DFT results

| Crystal | System | Method | Remark | Energy of the segregated solute minus that of the solute on a substitutional site in bulk NiSi [eV] |
|---|---|---|---|---|
| MnP-type NiSi with Mo substituted on Si sites at the (101) twin boundary | substitutional at the most open Si site, one solute per 1.01 nm² | r²SCAN | not checked against measurements | -1.24 |